Simulation summary

r²SCAN+SOC gives the neutral point defect V_Pt (next to 6 Cu and 6 Pt) in Pt₃Cu₂ in P4/m (periodic cell with 30 atoms) a density of states within about 0.4 eV of the Fermi level of 0.864 states/eV per atom. HSE06 predicts that Co substituting for Ir in IrAs3 in Im-3 (1 in 8) has a computed widest gap near the Fermi level of 0.572 eV and a computed gap between filled and empty levels of 0.572 eV. r²SCAN+SOC gives a (010)-oriented surface of Ta₃W₂Mo₂ in P-1 (6.0 Å slab) (remark: doubtful: it includes the strain energy of another functional's geometry) a surface energy of 3.63 J/m2. SCAN0 gives YSc6GaN8 in Pmm2 a computed widest gap near the Fermi level of 2.225 eV and a computed gap between filled and empty levels of 2.225 eV.